formula	symmetry	system	method	theoretical E_gap [eV]	experiment
MoSSe	-	sheet	GFN1-xTB (tight binding)	1.23	-
orthorhombic PbCsI2Br	Pmmm, #47	initial structure: P21/m	DFT (PBEsol)	2.07	-
ZrSSe	-	sheet, lattice fixed to that of SnSSe	HSE06 hybrid DFT	1.42	-
monoclinic PtZrS2Se2	Pm, #6	-	HSEsol	0.83	-
cubic perovskite RuSrO3	-	external pressure of 2.5 GPa	DFT-LDA	0.00	RuSrO3 (phase not stated) at ambient pressure: band gap 0 eV (metallic, no gap)
luzonite-type Ga0.75In0.25P	P-43m, #215	-	PBE0	2.78	-
Sr2HfPbO6	P4/mmm	-	HSE06@PBE	3.15	-
trigonal ordered Ti1.5Zr0.5NbN3	P3m1, #156	-	r2SCAN+rVV10	0.00	-